DD-PBE0 on HSE06 geometries gives a Mo_Ti center in rutile TiO2 [P4_2/mnm, No. 136] (charge -1, spin 3/2, about D2h symmetry, nucleus: Ti with 6 O at 1.90 to 2.01 Å, 2.95 Å from the atom with the most spin, mean of 2 alike) (remark: hardly checked against measurements for such a metal; much of the isotropic part may be the PAW potential's error; the orbital term is left out, and may be large) an isotropic ⁴⁷Ti hyperfine coupling a of -0.39 MHz.

r2SCAN on HSE06 geometries predicts that a Re_Ti center in tetragonal TiSrO3 (charge 0, spin 3/2, about C4h symmetry, nucleus: Ti with 6 O at 1.93 to 1.96 Å, 3.92 Å from the atom with the most spin, mean of 6 alike) (remark: hardly checked against measurements for such a metal; much of the isotropic part may be the PAW potential's error; some of the distortion may be the host's own; the orbital term is left out, and may be large; in a test radical the isotropic part was over 25% off the all-electron value) has an isotropic ⁴⁷Ti hyperfine coupling a of 0.82 MHz.